According to a collision-limit estimate on ωB97M(2)//PBE0-D3(BJ), the gas-phase reaction RhCp(CO)(thf) → RhCp(CO) + THF (thf: tetrahydrofuran) (remark: not checked against measurements; a ground state's spin is unsure) has a log10 of an upper bound on the high-pressure rate constant in s⁻¹ (200 °C) of 6.9, a log10 of an upper bound on the high-pressure rate constant in s⁻¹ (300 °C) of 9.0 and a log10 of an upper bound on the high-pressure rate constant in s⁻¹ (400 °C) of 10.4. According to DD-PBE0 on HSE06 geometries, As_O in monoclinic gallium oxide (charge +2, spin 1/2, on the O site with 3 Ga at a mean 1.91 Å, about C1 symmetry, nucleus: Ga with 3 O at 1.80 to 1.84 Å and 1 As at 2.31 Å, 2.31 Å from the atom with the most spin) (remark: this charge is never the stable one; the isotropic part lacks core polarization) has an isotropic ⁶⁹Ga hyperfine coupling a of -52.2 MHz and an axial ⁶⁹Ga hyperfine coupling b (A∥ = a + 2b) of 1.68 MHz. At the BEEF-vdW on rescaled rev-vdW-DF2 geometries level, Zr substituting for one Ni atom at a depth of 4.2 Å in Al/Ni-terminated NiAl(110) (remark: the same calculation in rev-vdW-DF2 missed its lab check on pure metals) shows a substitution energy (Zr taken from solid Zr, Ni returned to ferromagnetic solid Ni) of 2.42 eV. At the scalar-relativistic MP2 level, an isolated neutral Y–Mo atom pair (lowest state identified, atoms colliding head-on, vs. initial relative kinetic energy) (remark: not checked against measurements) shows a distance of closest approach (at 30 eV) of 1.376 Å, a distance of closest approach (at 100 eV) of 1.136 Å, a distance of closest approach (at 300 eV) of 0.907 Å, a distance of closest approach (at 1000 eV) of 0.656 Å and a distance of closest approach (at 3000 eV) of 0.4683 Å. At the PBEsol level, interstitial Zn in HfZrO4 [Pc] (an ordered alloy, in the lowest form on its migration path) (remark: a rival form or path lies close; not checked against measurements) shows a lowest principal value of the elastic dipole (positive if it expands the crystal) (charge +2, Fermi level at the valence band top) of 10.7 eV, a middle principal value of the elastic dipole (positive if it expands the crystal) (charge +2, Fermi level at the valence band top) of 11.7 eV and a highest principal value of the elastic dipole (positive if it expands the crystal) (charge +2, Fermi level at the valence band top) of 22.3 eV. At the r²SCAN+rVV10 level, the reaction O-H* + MoOCl4 → O-MoOCl3* + HCl at a full inhibitor layer of (dimethylamino)trimethylsilane (bound by SiMe3(NMe2) + H* → SiC3H9* + C2H7N; 2.7 per nm²), less one molecule per cell, on amorphous Al2O3 with 7.2 OH per nm² (1.11 nm² cell) (remark: one patch of a glass that a learned potential made; the slab has a lower form) shows a reacting H-Cl distance at the transition state of 1.51 Å, a reacting Mo-O distance at the transition state of 1.90 Å, a reacting O-H distance at the transition state of 1.29 Å and a reacting Mo-Cl distance at the transition state of 2.73 Å. According to HSE06 + transition-state theory with r²SCAN prefactors, interstitial H in amorphous In-Ga-Zn-O with an In:Ga:Zn atomic ratio of 2:1:1 (N = 171 atoms, sample 8) (remark: a learned potential made the glass; the activation energy is too high, to judge by measurements) has a log10 of the defect's diffusivity in cm²/s (charge +1, at 100 °C) of -23.1, a log10 of the defect's diffusivity in cm²/s (charge +1, at 200 °C) of -18.4, a log10 of the defect's diffusivity in cm²/s (charge +1, at 300 °C) of -15.4 and a log10 of the defect's diffusivity in cm²/s (charge +1, at 400 °C) of -13.3. At the r²SCAN+rVV10 level, wz-GaN with a cation-site Nd concentration of 4.17% (zero pressure, one Ga46Nd2N48 SQS) shows a mean Born effective charge of Ga (perpendicular to c) of 2.65 e, a mean Born effective charge of Ga (along c) of 2.78 e, a mean Born effective charge of Nd (perpendicular to c) of 3.45 e, a mean Born effective charge of Nd (along c) of 3.67 e, a mean Born effective charge of N (perpendicular to c) of -2.68 e and a mean Born effective charge of N (along c) of -2.82 e. According to r2SCAN, Si at the Σ5 symmetric tilt grain boundary with [001] tilt axis and (210) GB plane in bcc Mo (A = 0.89 nm² per solute) (remark: only its sign was checked against measurements) has a Rice-Wang change in the work of separation per solute atom (negative if embrittling) (solute left where the cleavage finds it) of -0.32 eV and a change in the work of separation per area (solute left where the cleavage finds it) of -0.06 J/m². According to HSE06, Al on Si's site next to B on Si's site in diamond cubic Si [Fd-3m] (in its lowest form at each charge) (remark: a charge isn't stable at this strain) has a transition level above the valence band top at +2% biaxial strain in the (001) plane in the most favourable orientation (0/-1) of -0.021 eV. According to PBEsol, polar orthorhombic (Pca21) HfO2 with La on 6.25% of the cation sites and compensating vacancies on 1.56% of the O sites ((001) film at -2% biaxial strain, one quasi-random Hf30La2O63 cell, single domain, axis 1 the long one and 3 along the polarization as counted from fluorite) (remark: not checked against measurements) has a piezoelectric constant e33 of -0.87 C/m², a piezoelectric constant e31 of -0.90 C/m², a piezoelectric constant e32 of -1.49 C/m², a piezoelectric constant e15 of -0.04 C/m² and a piezoelectric constant e24 of 0.77 C/m². According to optB88-vdW//rev-vdW-DF2, fluorine transfer from adsorbed hfac to the Ru(0001) surface to form CF2C(O)CHC(CF3)O* + F* (hfac: hexafluoroacetylacetonate) (remark: not checked against measurements) has a reaction energy (each species adsorbed separately) of -0.52 eV. According to transition-state theory on r²SCAN+rVV10, the reaction SnCl4 → SnCl3* + Cl* (opening one of the surface's Si-O bonds) on SiO2 (amorphous, dried, strained exposed Si, 1.4 free OH/nm²) (surface cell area 1.45 nm², p = 10 Pa) (remark: this method missed its lab check on sticking probabilities; an unconfirmed saddle; one patch of a glass that a learned potential made; the slab has a lower form; with estimated vibrations) has a Arrhenius activation energy of the reaction from the adsorbed state (250 °C) of 0.66 eV, a log10 of the prefactor of the reaction from the adsorbed state in s⁻¹ (250 °C) of 13.1, a log10 of the rate constant of the reaction from the adsorbed state in s⁻¹ (250 °C) of 6.8, a log10 of the reverse rate constant in s⁻¹ (250 °C) of -9.0 and a log10 of the reaction probability per collision (250 °C) of -2.6. At the r²SCAN ΔSCF on HSE06 geometries level, a Si atom (bonded to 4 Si at 2.35 to 2.39 Å; 2.3 Å from the defect's centre; 3.3 Å into the Si from the interface) at a Si vacancy (charge -1; spin moment 1 μB; 4.8 Å into the Si from the interface) in a stack of model 3 of the SiO2/Si(001) interface (remark: atoms' shifts narrowly missed their lab check; one small model of the interface; the mean of any spin-split line; atoms move off their sites; the frozen core made Si's shifts 12% too large in test molecules) shows a core-level Si 2p binding-energy shift (relative to the mean line inside the Si without the defect) of -0.41 eV. According to harmonic transition-state theory on r²SCAN+rVV10//rev-vdW-DF2, the reaction CH3N(C)CH3* → CH3N(C)CH2* + H* on Co(0001) (remark: the same calculation in rev-vdW-DF2 missed its lab check on barriers) has a log10 of the forward rate constant in s⁻¹ (200 °C) of -0.4, a log10 of the forward rate constant in s⁻¹ (300 °C) of 1.7, a log10 of the forward rate constant in s⁻¹ (400 °C) of 3.2 and a log10 of the backward rate constant in s⁻¹ (300 °C, per site at unit coverages) of 6.8. At the PBE0-D3(BJ)//ωB97X-D3(BJ) level, dissociative electron ionisation of an isolated Cl2O molecule into ClO⁺, atomic chlorine and 2 outgoing electrons (remark: not checked against measurements) shows a thermochemical threshold energy at 0 K of 12.13 eV.